Computed values

## wurtzite gallium mononitride, As-F pair (As_N–Fᵢ), charge 0, spin 1/2, about Cs symmetry, nucleus: Ga with 3 N at 1.90 to 1.92 Å and 1 As at 2.31 Å, 2.31 Å from the atom with the most spin
PBEsol on HSE06 geometries results
remark: this charge is never the stable one
quadrupole coupling eQVzz/h of ⁶⁹Ga: 35.7 MHz
net spin on the atom (in its Voronoi cell): 0.114 electrons

## beta-Ga2O3 in C2/m, Be on Ga's site next to Be on Ga's site, charge -1, spin 1/2, on the Ga site with 4 O at a mean 1.84 Å and the Ga site with 4 O at a mean 1.84 Å, about Cs symmetry, nucleus: Ga with 6 O at 1.92 to 2.21 Å, 4.41 Å from the atom with the most spin, mean of 2 alike
r2SCAN on HSE06 geometries results
quadrupole coupling eQVzz/h of ⁶⁹Ga: 11.6 MHz
net spin on the atom (in its Voronoi cell): 0.000 electrons